MnPt7Ge2Bi2 (I4/mmm)
functional: r2SCAN
a-axis length: 3.931 Å
c: 30.30 Å

Hf2Ta3Si4 (P21/c), neutral point defect Vac_Si (next to 4 Hf, 1 Si and 4 Ta), 36 atoms/cell
functional: r2SCAN
DOS within ~0.4 eV of EF: 0.292 states/eV per atom

Ta2ZnBr5Cl (Cm)
functional: r²SCAN+D3(BJ)
ΔHf: -0.98 eV atom⁻¹

HfS2Cl2 (C2/m)
functional: r²SCAN+D3(BJ)
strong-absorption edge at α = 10 × 10⁴ cm⁻¹: 3.759 eV
reflectivity at 589 nm: 17.46 %
refractive index n (λ = 589 nm): 2.435
k (589 nm): 0.014
refractive index n (λ = 193 nm): 1.959
k (193 nm): 1.367

Nb2CuAl3 (P63/mmc), (10-10) facet, 4.4 Å thick layer
functional: r²SCAN+rVV10
DOS within ~0.2 eV of EF: 0.811 states/eV per atom

Sr4Ag4Te3SBr4 (I4mm)
functional: TPSSh
theoretical VBM–CBM gap: 1.60 eV

TiTaMn (I4mm)
functional: HISS
DOS within ~0.2 eV of EF: 0.606 states/eV per atom
mean carrier speed at the Fermi energy: 3.823 10⁵ m/s

Ag2In2GeO6 (C2/m), (110) facet, 9.4 Å thick layer
functional: PBEsol
EA: 4.31 eV

ordered CdSe0.75Te0.25 (Pm), point defect Cl_Se (site 3 of 3), on 1 of 12 sublattice sites
functional: HSE06
remark: doubtful: it includes the strain energy of another functional's geometry
energy of substitution: 0.78 eV

Be3ZnSeTe3 (Pmm2)
functional: PBEsol
cell volume per atom: 22.1 Å³ per atom

CsMnAs (P4/nmm), Al substituting for Mn, 1 in 8
functional: PBEsol+DMFT
maximum long-time d-shell magnetic moment in the paramagnetic phase: 3.594 Bohr magnetons
max. instantaneous d moment: 3.738 Bohr magnetons

ordered YSc0.5In0.5N2 (Pmm2), point defect Cd_In, on 1 of 4 sublattice sites
functional: HSE06
remark: doubtful: the k-mesh, or the interpolation on it, may be too coarse
theoretical largest energy gap near the Fermi level: 1.594 eV
total magnetic moment per cell: 0.000 Bohr magnetons
largest local spin magnetic moment μ_spin: 0.000 Bohr magnetons